First-principles data

| formula | symmetry | functional | formation energy per atom [eV atom⁻¹] |
|---|---|---|---|
| Cs2Sb2SSe3 | No. 1 | r²SCAN | -0.85 |